Computed values

| formula | space group | case | method | remark | result |
|---|---|---|---|---|---|
| AgGaO8Se2 | C2/m | -3% biaxial strain in the (001) plane, other dimensions held | r²SCAN | - | energy relative to the unstrained cell 14.80 meV/atom; mean in-plane stress, positive in tension -6.312 GPa |
| stannite copper zinc germanium sulfide | - | +2.4% uniaxial strain along [001] | PBEsol | - | energy relative to the unstrained cell 2.032 meV/atom; uniaxial stress, positive in tension 1.527 GPa |
| ordered GaTe0.125Se0.875 | P3m1 | +0.75% uniaxial strain along [11-20] | PET-MAD-S 1.6+D3(BJ) (machine-learned potential) | - | energy relative to the unstrained cell 0.385 meV/atom; uniaxial stress, positive in tension 0.643 GPa |
| In2TeS4 | C2/m | -2.25% biaxial strain in the (001) plane, other dimensions held | PBEsol+D3(BJ) | doubtful: it relaxed to a cell whose proportions differ from the given one's by over 8% | energy relative to the unstrained cell 6.836 meV/atom; mean in-plane stress, positive in tension -2.160 GPa |
| ordered Cd0.25Zn0.75S | Amm2 | +1.6% biaxial strain in the (001) plane, other dimensions held | PET-MAD-S 1.6 (machine-learned potential) | - | energy relative to the unstrained cell 4.860 meV/atom; mean in-plane stress, positive in tension 2.248 GPa |
| tellurium | P3121 | +0.5% uniaxial strain along [0001] | PBEsol+D3(BJ) | doubtful: it relaxed to a cell whose proportions differ from the given one's by over 8% | energy relative to the unstrained cell 0.177 meV/atom; uniaxial stress, positive in tension 0.332 GPa |
| lead diselenide | I4/mcm | +1.5% uniaxial strain along [100] | r²SCAN | - | energy relative to the unstrained cell 0.435 meV/atom; uniaxial stress, positive in tension 0.347 GPa |
| ordered Mg0.6Zn0.4Se | I-4m2 | +3% uniaxial strain along [110] | PBEsol | - | energy relative to the unstrained cell 2.275 meV/atom; uniaxial stress, positive in tension 1.038 GPa |
| Al6Si5 | R-3c | -2.4% biaxial strain in the (0001) plane | r²SCAN | - | energy relative to the unstrained cell 12.18 meV/atom; mean in-plane stress, positive in tension -4.319 GPa |
| aluminum niobate | I-4m2 | +2% biaxial strain in the (001) plane | PBEsol | - | energy relative to the unstrained cell 8.954 meV/atom; mean in-plane stress, positive in tension 6.407 GPa |
| Hg6S2Se5Zn | R3m | +3.38% shear strain between [0001] and [1-100] | PBEsol | - | energy relative to the unstrained cell 1.322 meV/atom; shear stress 0.467 GPa |
| Al2As3Ga3P2 | Cm | +1.5% shear strain between [001] and [010] | r²SCAN | - | energy relative to the unstrained cell 0.968 meV/atom; shear stress 0.949 GPa |
| As6Hf4PbSn | I-42m | -0.8% biaxial strain in the (100) plane | SevenNet-l3i5 (machine-learned potential) | - | energy relative to the unstrained cell 1.792 meV/atom; mean in-plane stress, positive in tension -1.805 GPa |
| A15 tungsten | - | -0.75% biaxial strain in the (001) plane | PET-OMat-S (machine-learned potential) | - | energy relative to the unstrained cell 3.878 meV/atom; mean in-plane stress, positive in tension -5.074 GPa |
| yttrium pentaphosphide | P21/m | -1.6% uniaxial strain along [010] | r2SCAN+D3(BJ)-ATM | - | energy relative to the unstrained cell 2.631 meV/atom; uniaxial stress, positive in tension -2.604 GPa |
| Al4SiC4 | P63mc | +0.75% biaxial strain in the (0001) plane | PBEsol | - | energy relative to the unstrained cell 1.810 meV/atom; mean in-plane stress, positive in tension 3.395 GPa |